Simulation summary

compound & space group & case & method & remark & result \\
\hline
MoSi2-type Hf$_2$Cu & - & - & r2SCAN meta-GGA & −2.64 eV on another face & adsorption energy of OH by r2SCAN -1.69 eV \\
Sc1 Sn1 Ti2 & Cmcm, #63 & - & r2SCAN meta-GGA & - & density 5.25 g/cm³; energy above competing phases -4 meV/atom; cohesive energy 4.61 eV/atom; states at Fermi level 0.63 per eV per atom \\
CdI2-type rhodium ditelluride & - & - & r2SCAN+rVV10 & - & bulk modulus 59 GPa \\
Ca1 Ge1 O5 Ti1 & C2/c, #15 & Nb replacing Ti & the study of a defect in HSE06 (with r2SCAN's lattice and size correction) & - & defect's donor level by HSE06, below the conduction-band bottom 0.51 eV; defect's deepest level by HSE06, from the nearer band edge 0.51 eV \\
As2 O2 Sr2 Zn3 & I4/mmm, #139 & (105) surface plane & HSE06, as a correction to r2SCAN+rVV10 & - & ionisation energy by HSE06 4.08 eV; electron affinity by HSE06 2.58 eV \\
Mg3 Mo1 O6 & R3, #146 & - & r2SCAN+U & - & density 4.20 g/cm³; energy above competing phases 40 meV/atom \\
K2 Li1 Nb1 O4 & P2$_1$/c, #14 & (001) surface plane & r2SCAN meta-GGA & - & ionization energy 5.4 eV \\
Cl3 Gd2 N1 & P$\bar{1}$, #2 & - & r2SCAN meta-GGA & the magnetic order is undecided & net magnetic moment 0.0 μB/atom \\
BaYCuTe3 & Cmcm & (011) surface & r2SCAN+rVV10 & - & surface energy 0.5 J/m2 \\
Rh3 S2 Sn1 Tl1 & R$\bar{3}$m, #166 & - & r2SCAN+rVV10 & - & theoretical band gap 0.2 eV \\
Hf3Cu3N & Fd-3m & - & r2SCAN meta-GGA & - & formation energy -0.7 eV/atom \\
6H-SiC & P63mc & Mg on Si's site & r2SCAN, against HSE06's band edges & - & defect's deepest level, from the nearer band edge 1.40 eV \\
Ni5 Pt2 & C2/m, #12 & neutral Ni vacancy & r2SCAN meta-GGA & - & change of the net moment by a vacancy -0.47 μB \\
Mn$_2$Fe(CN)$_6$ (manganous ferrocyanide) & P$\bar{3}$1m, #162 & interstitial Li & r2SCAN meta-GGA & - & binding energy of one added Li atom -0.37 eV; voltage for one added Li atom -0.37 V; volume that one added Li atom takes up 2.4 Å³; change of the cell's net moment with one Li atom added 1 μB \\
Mo1 S8 Ta3 & P6$_3$/mmc, #194 & (0001) surface plane & r2SCAN+rVV10 & - & work function 6.2 eV \\
WRu3 & P63/mmc & (0001) surface & r2SCAN meta-GGA & - & work function 4.7 eV \\